## amorphous SiO2 with 4.1 OH per nm², reaction [C6H4N3]* + HfCp(NMe2)3 → NMe2* + [C6H4N3]Hf(C5H5)(NMe2)2 (HfCp(NMe2)3 = (cyclopentadienyl)tris(dimethylamido)hafnium) at a full inhibitor layer of benzotriazole (bound by benzotriazole + OH* → C6H4N3* + H2O; 2.1 per nm²), less one molecule per cell,, 1.45 nm² cell
ωB97M-V//r2SCAN+rVV10 results
remark: not checked against measurements; one patch of a glass that a learned potential made; the reference layer relaxed to a lower form; the slab has a lower form
reaction energy (from the separated reactants to the adsorbed products): -1.58 eV
reaction energy (from the separated reactants to the separated products): -0.49 eV